First-principles data

With DFT-PBEsol, we obtain for MnFe2C (space group P21/c) a mean distance from Mn to its 2 nearest neighbours of 1.977 Å and a mean distance from Fe to its 2 nearest neighbours of 1.945 Å.